DFT results

compound & space group & system & functional & computed E_gap [eV] \\
\hline
orthorhombic Al3PAsSb & C222 & uniaxial [010] strain of -3%, laterally clamped & HSE06 & 1.53 \\
monoclinic CsAlS2 & C2/c & - & sX-LDA & 3.84 \\